DFT results

Compound	Symmetry	Theory	Result
Al$_5$PBi$_2$Sb$_2$	R3m	DFT-r2SCAN	ρ$_{calc}$ 4.810 g cm⁻³; mean nearest-neighbour (NN) spacing 2.600 Å; unit-cell edge length a 4.319 Å; length of lattice vector c 53.04 Å; average first-shell bond length around the Al site 2.642 Å
BaZnGa$_2$Al	I$\bar{4}$m2	SevenNet-0 (machine-learned potential)	C$_{44}$ 11.13 GPa; ν$_H$ 0.380; longitudinal acoustic velocity (polycrystalline average) 3.221 km s⁻¹; aggregate shear-wave velocity V$_S$ 1.416 km s⁻¹; θ$_D$ from elastic constants 167.7 K